formula; space group; case; functional; remark; result
(-111)-oriented monoclinic HfO2 after surface hydroxylation (2.3 × 10¹⁴ terminal and 2.3 × 10¹⁴ bridging OH groups/cm²); -; "surface O atom (bonded to 3 Hf, and to Hf of the adsorbate; 1.1 Å below the adsorbate-free surface's top heavy atom) beside the adsorbed product of the step O-Hf(C5H5)(NMe2)2* + O3 → O-Hf(C5H5)(NMe2)(NMeCH2-OOOH)* (earlier: HfCp(NMe2)3 binds at O-H and loses NMe2 as HNMe2), coverage 0.76 per nm²"; r²SCAN on r²SCAN+rVV10 geometries; the product may have lower forms; "ground-state partial charge on O from Bader analysis -1.36 e; Bader charge of O with the core hole (hole charge included) -0.83 e"
NH2/H-terminated Si(100)-(2×1) (one of each per dimer, all NH2 on the same side of the dimer row); -; "O atom (in CO; bonded to C; accepting an H bond from N) of reacted CO (turned into CH2NO (with NH2 from the slab, on Si)), coverage 0.85 per nm²"; r²SCAN on r²SCAN+rVV10 geometries; other products may be lower; ground-state partial charge on O from Bader analysis -1.21 e
bare CoSi2(111), ending in a Si-Co-Si trilayer; -; O atom (bonded to C and Al, and to Si of the surface) of intact adsorbed AlMe2(OiPr), coverage 0.91 per nm²; r²SCAN on r²SCAN+rVV10 geometries; at best metastable, as a reacted form is lower; "ground-state partial charge on O from Bader analysis -1.47 e; Bader charge of O with the core hole (hole charge included) -0.90 e; adsorbate Bader electron gain in the core-hole state (overstates charge transfer) 0.37"
bare α-Al2O3(0001); -; O atom (bonded to C, and to Al of the surface) of intact adsorbed HCOOH, coverage 0.73 per nm²; r²SCAN on r²SCAN+rVV10 geometries; "at best metastable, as a reacted form is lower; less sure, as electrons probably drifted into a level that the hole pulls down"; "Bader charge of O with the core hole (hole charge included) -0.74 e; adsorbate Bader electron gain in the core-hole state (overstates charge transfer) 0.32"
ZnGaInO4; P2/m, no. 10; complex formed by aluminum incorporated on the zinc sublattice and a zinc-site vacancy, Ga and Zn ordered in rows, charge -1; r2SCAN meta-GGA; -; "q_Bader(O) for one atom 1.4 Å from the defect center -1.35 e; q_Bader(O) for one atom 1.5 Å from the defect center -1.42 e; average Bader charge of 2 O atoms 2.7 Å from the defect center (lower-valued of 2 types at that distance) -1.44 e; q_Bader(O) at 2.7 Å from the defect centre (mean of 2 atoms, higher-valued of 2 distinct sets there) -1.27 e; 4-atom average of the Ga net atomic charge (Bader) at 2.8 Å from the defect center 1.92 e; q_Bader(O) for one atom 3.3 Å from the defect center -1.39 e"
alpha-quartz SiO2; -; complex formed by tin incorporated on the silicon sublattice and interstitial oxygen, charge 0; r2SCAN meta-GGA; -; "q_Bader(O) for one atom 1.0 Å from the defect center -0.63 e; q_Bader(O) for one atom 1.7 Å from the defect center -0.86 e; q_Bader(O) for one atom 2.3 Å from the defect center -1.43 e; q_Bader(O) for one atom 2.4 Å from the defect center -1.42 e; q_Bader(O) for one atom 2.5 Å from the defect center -1.42 e; q_Bader(Si) for one atom 2.8 Å from the defect center 3.22 e"
bare TiN(100); -; "O atom (bonded to Ti of the surface; one of 3 alike) of reacted O3 (split into 3 × O (on Ti)), coverage 0.86 per nm²"; r²SCAN on r²SCAN+rVV10 geometries; other products may be lower; "ground-state partial charge on O from Bader analysis -0.89 e; Bader charge of O with the core hole (hole charge included) -0.59 e; adsorbate Bader electron gain in the core-hole state (overstates charge transfer) 0.75"
monoclinic Ga2O3; -; complex formed by fluorine incorporated on the oxygen sublattice and a gallium-site vacancy, charge -2, on the Ga site with 4 O at 1.84 to 1.87 Å, the Ga site with 4 O at 1.84 to 1.87 Å, the Ga site with 4 O at 1.84 to 1.87 Å and the O site with 3 Ga at 1.84 to 1.94 Å, atom: O with 3 Ga at 1.89 to 1.94 Å, 2.0 Å from the defect; r2SCAN meta-GGA; -; "ground-state q_Bader(O) -1.27 e; O Bader charge variation ΔQ with respect to the perfect lattice 0.04 e"
ZrHfO4; Pc, no. 7; silicon incorporated on the hafnium sublattice, polar orthorhombic phase, Hf and Zr in alternate (001) planes, charge 0, atom: O with 2 Zr at 2.04 to 2.17 Å and 1 Hf at 2.07 Å, 2.4 Å from the defect; r2SCAN meta-GGA; -; "ground-state q_Bader(O) -1.30 e; O Bader charge variation ΔQ with respect to the perfect lattice 0.04 e"
Al(111) (clean surface); -; "O atom (bonded to C, and to Al of the surface; accepting an H bond from O) of intact adsorbed acetylacetone (enol), coverage 0.91 per nm²"; r²SCAN on r²SCAN+rVV10 geometries; -; "ground-state partial charge on O from Bader analysis -1.41 e; Bader charge of O with the core hole (hole charge included) -0.84 e; adsorbate Bader electron gain in the core-hole state (overstates charge transfer) 0.39"
(0001) face of ruthenium with 25% of its hcp hollows filled by oxygen in a 2×2 superstructure; -; "O atom (bonded to 3 Ru of the surface; one of 2 alike) of reacted O2 (split into 2 × O (on Ru)), coverage 0.99 per nm²"; r²SCAN on r²SCAN+rVV10 geometries; other products may be lower; "ground-state partial charge on O from Bader analysis -0.77 e; Bader charge of O with the core hole (hole charge included) -0.61 e; adsorbate Bader electron gain in the core-hole state (overstates charge transfer) 0.85"
tetragonal rutile SnO2; -; tin-site vacancy, charge -4, atom: O with 2 Sn at 1.92 to 1.95 Å, 2.2 Å from the defect; r2SCAN meta-GGA; -; "ground-state q_Bader(O) -1.25 e; O Bader charge variation ΔQ with respect to the perfect lattice 0.04 e"